DFT results

Rb2PbCe2S6 (space group C2/m, No. 12) | r2SCAN+rVV10 | Ce 4f orbital occupancy per atom 1.0 | Ce 4f-band center vs. VBM (occupied states) -0.86 eV | S 3p orbital occupancy per atom 4.7 | S 3p-band center vs. VBM (occupied states) -1.49 eV
TaPtS5 (space group Cmcm, No. 63) | hybrid DFT (HSE06) | calculated energy band gap 0.00 eV
Pb3TcO6 (space group Cmc21, No. 36) | r2SCAN+rVV10 | E_above_hull 58 meV per atom | cohesive energy 4.68 eV per atom | mass density 7.65 g/cc | ΔHf (incl. SOC) -1.290 eV per atom
Sc4RuBi (space group C2/c, No. 15) | DFT (r2SCAN) | d(log moment)/d(log volume) 2.08 | bulk modulus (K) 54.3 GPa